kappa-Co3AlC
functional: GGA-PBEsol
length of lattice vector a: 3.679 Å

BaCa3Pd, (10-10) film, about 14 Å thick (on the ordered crystal's own axes), with Eu for the outermost Ba
functional: HISS
computed energy gap: 0.00 eV

zinc bismuth oxide ZnBi2O4 in C2/m, (010) face, 5.1 Å thick film
functional: r2SCAN+rVV10
ionisation energy: 5.15 eV

BaGe6 in P21/m, neutral Ge vacancy (site 2 of 3), 28-atom cell
functional: GGA-PBEsol
electronic DOS in a window of about ±0.4 eV centered on the Fermi energy: 0.285 states/eV per atom

CrB-type MnB, (001) face, 13.2 Å thick film
functional: r2SCAN+rVV10
net magnetic moment μ: 1.11 Bohr magnetons per atom

ScSbSe2Te in P1, Mg substituting for Sb (next to 6 Se), 1 in every 6 substituted
functional: rVV10
length of lattice vector a: 4.018 Å
unit-cell edge length b: 7.126 Å
c-axis lattice parameter: 10.02 Å
⟨d_NN⟩ (dopant site, 6-fold coordination): 2.813 Å
volumetric strain based on volume per atom: -2.137 %

Ba4P2S in I41/amd, neutral F interstitial, 28-atom cell, from the pure elements
functional: GGA-PBEsol
energy of formation: -3.90 eV

perovskite InCrO3, (001) face, 10.3 Å thick film
functional: MACE-MPA-0 (machine-learned potential)
remark: not the ground state
E_surf: 1.44 J/m^2